Simulation summary

Within a dielectric-dependent hybrid+SOC, BaTiO3/Ba0.5Ca0.5Zr0.75Ti0.25O3 on Ba0.5Ca0.5Zr0.75Ti0.25O3(001) (remark: this method failed a lab check: barrier for electrons) is found to have a ΔEc (Ba0.5Ca0.5Zr0.75Ti0.25O3 relative to BaTiO3) of 0.741 eV.

Within HSE06+SOC, In0.625Ga0.375As0.25Sb0.75/In0.5Al0.5As0.25Sb0.75 on In0.375Al0.625Sb(110) (remark: a layer has next to no gap) is found to have a ΔEc (In0.5Al0.5As0.25Sb0.75 relative to In0.625Ga0.375As0.25Sb0.75) of 0.499 eV, a ΔEv (In0.625Ga0.375As0.25Sb0.75 relative to In0.5Al0.5As0.25Sb0.75) of 0.199 eV, a calculated Eg(In0.625Ga0.375As0.25Sb0.75) of 0.044 eV and a calculated Eg(In0.5Al0.5As0.25Sb0.75) of 0.742 eV.

a HgxCd1−xSe (x = 0.1875)/ZnxCd1−xTe (x = 0.8125) heterostructure on a (001) GaSb substrate was studied in HSE06+SOC, where its ΔEc (Zn0.8125Cd0.1875Te relative to Hg0.1875Cd0.8125Se) equals 1.432 eV, its ΔEv (Hg0.1875Cd0.8125Se relative to Zn0.8125Cd0.1875Te) equals -0.675 eV, its calculated Eg(Hg0.1875Cd0.8125Se) equals 1.035 eV and its calculated Eg(Zn0.8125Cd0.1875Te) equals 1.793 eV.

a β-Ga2O3/β-AlInxGa1−xO3 (x = 0.5) heterostructure on a (−201) β-Ga2O3 substrate was studied in a dielectric-dependent hybrid+SOC, where its ΔEc (β-AlIn0.5Ga0.5O3 relative to β-Ga2O3) equals 0.294 eV, its calculated Eg(β-Ga2O3) equals 5.050 eV and its calculated Eg(β-AlIn0.5Ga0.5O3) equals 5.128 eV.

Within HSE06+SOC, an Al0.5625Ga0.4375As0.1875Sb0.8125/Al0.75Ga0.25As0.5Sb0.5 heterostructure on a (001) InP substrate is found to have a ΔEc (Al0.75Ga0.25As0.5Sb0.5 relative to Al0.5625Ga0.4375As0.1875Sb0.8125) of 0.026 eV, a ΔEv (Al0.5625Ga0.4375As0.1875Sb0.8125 relative to Al0.75Ga0.25As0.5Sb0.5) of 0.398 eV, a calculated Eg(Al0.5625Ga0.4375As0.1875Sb0.8125) of 1.133 eV and a calculated Eg(Al0.75Ga0.25As0.5Sb0.5) of 1.557 eV.

In0.75Al0.25As/InAs0.875P0.125 on InAs0.875P0.125(001) was studied in HSE06+SOC, where its ΔEc (InAs0.875P0.125 relative to In0.75Al0.25As) equals -0.261 eV, its ΔEv (In0.75Al0.25As relative to InAs0.875P0.125) equals -0.040 eV, its calculated Eg(In0.75Al0.25As) equals 0.719 eV and its calculated Eg(InAs0.875P0.125) equals 0.418 eV.

Within a dielectric-dependent hybrid+SOC, a KNbO3/AgTaO3 heterostructure on a (001) AgTaO3 substrate (remark: this method failed a lab check: barrier for electrons) is found to have a ΔEc (AgTaO3 relative to KNbO3) of 0.858 eV.

Within HSE06+SOC, an InxAl1−xP (x = 0.0625)/GaAs1−xPx (x = 0.875) heterostructure on a (001) In0.0625Al0.9375P substrate is found to have a ΔEc (GaAs0.125P0.875 relative to In0.0625Al0.9375P) of 0.495 eV, a ΔEv (In0.0625Al0.9375P relative to GaAs0.125P0.875) of -0.642 eV, a calculated Eg(In0.0625Al0.9375P) of 2.228 eV and a calculated Eg(GaAs0.125P0.875) of 2.081 eV.

Al0.5Ga0.5As/AlAs on GaAs(001) was studied in HSE06+SOC, where its ΔEc (AlAs relative to Al0.5Ga0.5As) equals -0.280 eV, its ΔEv (Al0.5Ga0.5As relative to AlAs) equals 0.296 eV, its calculated Eg(Al0.5Ga0.5As) equals 1.956 eV and its calculated Eg(AlAs) equals 1.971 eV.

an InAs1−xSbx (x = 0.4375)/AlSb heterostructure on a (001) InAs0.5625Sb0.4375 substrate was studied in HSE06+SOC (remark: a layer has next to no gap), where its ΔEc (AlSb relative to InAs0.5625Sb0.4375) equals 1.178 eV, its ΔEv (InAs0.5625Sb0.4375 relative to AlSb) equals 0.117 eV, its calculated Eg(InAs0.5625Sb0.4375) equals 0.028 eV and its calculated Eg(AlSb) equals 1.323 eV.

Within HSE06+SOC, a ZnSe1−xTex (x = 0.625)/CdS0.6875Se0.25Te0.0625 heterostructure on a (001) InP substrate is found to have a ΔEc (CdS0.6875Se0.25Te0.0625 relative to ZnSe0.375Te0.625) of -1.025 eV, a ΔEv (ZnSe0.375Te0.625 relative to CdS0.6875Se0.25Te0.0625) of 0.786 eV, a calculated Eg(ZnSe0.375Te0.625) of 1.857 eV and a calculated Eg(CdS0.6875Se0.25Te0.0625) of 1.617 eV.

a PbSnxTi1−xO3 (x = 0.5)/LaGaO3 heterostructure on a (001) LaGaO3 substrate was studied in a dielectric-dependent hybrid+SOC (remark: this method failed a lab check: barrier for electrons), where its ΔEc (LaGaO3 relative to PbSn0.5Ti0.5O3) equals 1.773 eV.

Within a dielectric-dependent hybrid+SOC, a PbTiO3/CaHfxSn1−xO3 (x = 0.25) heterostructure on a (001) SrTiO3 substrate (remark: this method failed a lab check: barrier for electrons) is found to have a ΔEc (CaHf0.25Sn0.75O3 relative to PbTiO3) of 1.674 eV.

Within a dielectric-dependent hybrid+SOC, β-Al1.5Ga0.5O3/β-Al0.75Ga1.25O3 on β-Al1.5Ga0.5O3(−201) is found to have a ΔEc (β-Al0.75Ga1.25O3 relative to β-Al1.5Ga0.5O3) of -0.693 eV, a calculated Eg(β-Al1.5Ga0.5O3) of 7.043 eV and a calculated Eg(β-Al0.75Ga1.25O3) of 6.102 eV.

Within HSE06+SOC, an InP/In0.8125Al0.1875As0.5P0.5 heterostructure on a (001) InP substrate is found to have a ΔEc (In0.8125Al0.1875As0.5P0.5 relative to InP) of 0.024 eV, a ΔEv (InP relative to In0.8125Al0.1875As0.5P0.5) of -0.163 eV, a calculated Eg(InP) of 1.384 eV and a calculated Eg(In0.8125Al0.1875As0.5P0.5) of 1.245 eV.

Within HSE06+SOC, an InxAl1−xP (x = 0.75)/InxAl1−xAs (x = 0.5) heterostructure on a (001) InP substrate is found to have a ΔEc (In0.5Al0.5As relative to In0.75Al0.25P) of -0.103 eV, a ΔEv (In0.75Al0.25P relative to In0.5Al0.5As) of -0.226 eV, a calculated Eg(In0.75Al0.25P) of 1.759 eV and a calculated Eg(In0.5Al0.5As) of 1.429 eV.

GaAs0.25P0.5Sb0.25/In0.5Al0.3125Ga0.1875P on GaAs(001) was studied in HSE06+SOC, where its ΔEc (In0.5Al0.3125Ga0.1875P relative to GaAs0.25P0.5Sb0.25) equals -0.068 eV, its ΔEv (GaAs0.25P0.5Sb0.25 relative to In0.5Al0.3125Ga0.1875P) equals 0.763 eV, its calculated Eg(GaAs0.25P0.5Sb0.25) equals 1.504 eV and its calculated Eg(In0.5Al0.3125Ga0.1875P) equals 2.198 eV.

Within HSE06+SOC, In0.0625Ga0.9375As0.8125Sb0.1875/GaAs0.1875Sb0.8125 on InP(001) is found to have a ΔEc (GaAs0.1875Sb0.8125 relative to In0.0625Ga0.9375As0.8125Sb0.1875) of 0.475 eV, a ΔEv (In0.0625Ga0.9375As0.8125Sb0.1875 relative to GaAs0.1875Sb0.8125) of -0.410 eV, a calculated Eg(In0.0625Ga0.9375As0.8125Sb0.1875) of 0.565 eV and a calculated Eg(GaAs0.1875Sb0.8125) of 0.630 eV.

Si0.65625Ge0.34375/Si0.8125Ge0.1875 on Si(001) was studied in HSE06+SOC, where its ΔEc (Si0.8125Ge0.1875 relative to Si0.65625Ge0.34375) equals -0.057 eV, its ΔEv (Si0.65625Ge0.34375 relative to Si0.8125Ge0.1875) equals 0.162 eV, its calculated Eg(Si0.65625Ge0.34375) equals 0.875 eV and its calculated Eg(Si0.8125Ge0.1875) equals 0.980 eV.

a GaAs1−xSbx (x = 0.6875)/InxAl1−xAs (x = 0.4375) heterostructure on a (001) InP substrate was studied in HSE06+SOC, where its ΔEc (In0.4375Al0.5625As relative to GaAs0.3125Sb0.6875) equals -0.013 eV, its ΔEv (GaAs0.3125Sb0.6875 relative to In0.4375Al0.5625As) equals 0.889 eV, its calculated Eg(GaAs0.3125Sb0.6875) equals 0.652 eV and its calculated Eg(In0.4375Al0.5625As) equals 1.528 eV.

an InxGa1−xSb (x = 0.375)/GaSb heterostructure on a (001) GaSb substrate was studied in HSE06+SOC, where its ΔEc (GaSb relative to In0.375Ga0.625Sb) equals 0.132 eV, its ΔEv (In0.375Ga0.625Sb relative to GaSb) equals 0.128 eV, its calculated Eg(In0.375Ga0.625Sb) equals 0.329 eV and its calculated Eg(GaSb) equals 0.589 eV.

Within HSE06+SOC, a GaP/GaAs1−xPx (x = 0.375) heterostructure on a (001) GaP substrate is found to have a ΔEc (GaAs0.625P0.375 relative to GaP) of -0.016 eV, a ΔEv (GaP relative to GaAs0.625P0.375) of -0.484 eV, a calculated Eg(GaP) of 2.218 eV and a calculated Eg(GaAs0.625P0.375) of 1.718 eV.

a Ge/Si1−xGex (x = 0.28125) heterostructure on a (001) Si0.25Ge0.75 substrate was studied in HSE06+SOC, where its ΔEc (Si0.71875Ge0.28125 relative to Ge) equals -0.499 eV, its ΔEv (Ge relative to Si0.71875Ge0.28125) equals 0.520 eV, its calculated Eg(Ge) equals 0.704 eV and its calculated Eg(Si0.71875Ge0.28125) equals 0.725 eV.

Within HSE06+SOC, an In0.25Al0.125Ga0.625As/Al0.5Ga0.5As0.9375P0.0625 heterostructure on a (001) GaAs substrate is found to have a ΔEc (Al0.5Ga0.5As0.9375P0.0625 relative to In0.25Al0.125Ga0.625As) of 0.454 eV, a ΔEv (In0.25Al0.125Ga0.625As relative to Al0.5Ga0.5As0.9375P0.0625) of 0.342 eV, a calculated Eg(In0.25Al0.125Ga0.625As) of 1.155 eV and a calculated Eg(Al0.5Ga0.5As0.9375P0.0625) of 1.951 eV.

Hg0.625Mg0.375Se0.875Te0.125/Cd0.1875Mg0.8125Se0.75Te0.25 on Zn0.875Mg0.125Te(001) was studied in HSE06+SOC, where its ΔEc (Cd0.1875Mg0.8125Se0.75Te0.25 relative to Hg0.625Mg0.375Se0.875Te0.125) equals 1.298 eV, its ΔEv (Hg0.625Mg0.375Se0.875Te0.125 relative to Cd0.1875Mg0.8125Se0.75Te0.25) equals 0.433 eV, its calculated Eg(Hg0.625Mg0.375Se0.875Te0.125) equals 0.807 eV and its calculated Eg(Cd0.1875Mg0.8125Se0.75Te0.25) equals 2.538 eV.

a MgS1−xSex (x = 0.125)/AlxGa1−xAs (x = 0.25) heterostructure on a (110) Al0.25Ga0.75As substrate was studied in HSE06+SOC (remark: this method failed a lab check: barrier for electrons), where its ΔEc (Al0.25Ga0.75As relative to MgS0.875Se0.125) equals -0.205 eV.

a β-AlInxGa1−xO3 (x = 0.25)/β-(AlxGa1−x)2O3 (x = 0.375) heterostructure on a (001) β-Al0.75Ga1.25O3 substrate was studied in a dielectric-dependent hybrid+SOC, where its ΔEc (β-Al0.75Ga1.25O3 relative to β-AlIn0.25Ga0.75O3) equals 0.171 eV, its calculated Eg(β-AlIn0.25Ga0.75O3) equals 5.818 eV and its calculated Eg(β-Al0.75Ga1.25O3) equals 5.937 eV.

Within a dielectric-dependent hybrid+SOC, a β-(InxGa1−x)2O3 (x = 0.125)/β-(AlxGa1−x)2O3 (x = 0.125) heterostructure on a (010) β-Ga2O3 substrate is found to have a ΔEc (β-Al0.25Ga1.75O3 relative to β-In0.25Ga1.75O3) of 0.458 eV, a calculated Eg(β-In0.25Ga1.75O3) of 4.846 eV and a calculated Eg(β-Al0.25Ga1.75O3) of 5.240 eV.

Within a dielectric-dependent hybrid+SOC, BiScO3/PbZr0.25Sn0.75O3 on KTaO3(001) (remark: this method failed a lab check: barrier for electrons) is found to have a ΔEc (PbZr0.25Sn0.75O3 relative to BiScO3) of -0.550 eV.

Within a dielectric-dependent hybrid+SOC, a KTaO3/PbHfxSn1−xO3 (x = 0.5) heterostructure on a (001) BiInO3 substrate (remark: this method failed a lab check: barrier for electrons) is found to have a ΔEc (PbHf0.5Sn0.5O3 relative to KTaO3) of 0.544 eV.

Within HSE06+SOC, a Ge/Si0.3125Ge0.59375Sn0.09375 heterostructure on a (001) Ge substrate is found to have a ΔEc (Si0.3125Ge0.59375Sn0.09375 relative to Ge) of 0.011 eV, a ΔEv (Ge relative to Si0.3125Ge0.59375Sn0.09375) of 0.111 eV, a calculated Eg(Ge) of 0.716 eV and a calculated Eg(Si0.3125Ge0.59375Sn0.09375) of 0.838 eV.

In0.125Al0.3125Ga0.5625Sb/Al0.3125Ga0.6875Sb on Al0.3125Ga0.6875Sb(001) was studied in HSE06+SOC, where its ΔEc (Al0.3125Ga0.6875Sb relative to In0.125Al0.3125Ga0.5625Sb) equals 0.009 eV, its ΔEv (In0.125Al0.3125Ga0.5625Sb relative to Al0.3125Ga0.6875Sb) equals 0.051 eV, its calculated Eg(In0.125Al0.3125Ga0.5625Sb) equals 0.903 eV and its calculated Eg(Al0.3125Ga0.6875Sb) equals 0.963 eV.